LiBa2AgBi2 (P-6m2) by PET-OMAD-S+D3(BJ) (machine-learned potential) → elastic constant C44 29.71 GPa, Poisson's ratio (Hill average) 0.226, longitudinal speed of sound in a polycrystal 3.111 km/s, transverse speed of sound in a polycrystal 1.851 km/s, elastic Debye temperature 196.2 K